First-principles data

compound  functional  Eckart tunnelling correction κ for the highest-energy TS at 100 °C  Eckart tunnelling correction κ for the highest-energy TS at 200 °C  Eckart tunnelling correction κ for the highest-energy TS at 300 °C  Eckart tunnelling correction κ for the highest-energy TS at 400 °C
gas-phase ligand-exchange reaction BBr2CH3 + Al(CH3)3 → BBr(CH3)2 + Al(CH3)2Br  ωB97M-V//ωB97X-D3(BJ)  1  1  1  1
gas-phase proton-transfer reaction SiBrI3 + HI → SiI4 + HBr  ωB97M-V//ωB97X-D3(BJ)  1.1  1.1  1.1  1